Calculated properties

At the r2SCAN+U level, spinel MnRh2O4 shows an elastic shear modulus of 51 GPa and an elastic modulus of 139 GPa.

According to HSE, Ti6Sn4W3MoO32 (P1, No. 1) has a calculated E_gap of 3.5 eV.